DFT results

## amorphous HfO₂ surface with an OH density of 6.7 nm⁻², reaction O-H* + ZrCl4 → O-ZrCl3* + HCl at a full inhibitor layer of butanethiol (bound by BuSH + OH* → C4H9S* + H2O; 3.3 per nm²), less one molecule per cell,, surface cell area 1.19 nm², p = 10 Pa
transition-state theory on HSE06-D3(BJ)//r2SCAN+rVV10 results
remark: not checked against measurements; an unconfirmed saddle; one patch of a glass that a learned potential made; with estimated vibrations
Arrhenius parameter E_a for the rate constant from the adsorbed state at 250 °C: 1.06 eV
lg(k/s⁻¹) for the reaction starting from the adsorbed state, 250 °C: 2.9
common logarithm of the rate coefficient for the reverse process (per second) at 250 °C: 12.5
lg of the reactive collision probability at the surface at 250 °C: 0.0